Computed values

DFT (r2SCAN) run on amorphous InGaZnO4 (cooled at 270 K/ps), In atom (neighbours O at 2.10, 2.15, 2.21, 2.26 and 2.29 Å; H at 1.85 Å; nearest metal In at 3.07 Å; 1.85 Å from the defect) at interstitial H (charge -1; as H on metal; nearest metals In at 1.8 Å, In at 1.9 Å, In at 2.6 Å, Zn at 3.2 Å and In at 3.6 Å) (remark: such values missed their lab check, which had only other elements; a learned potential made the glass; usually not the lowest form at this charge) finished: indium-115 quadrupolar coupling C_Q = 161 MHz, quadrupolar asymmetry = 0.76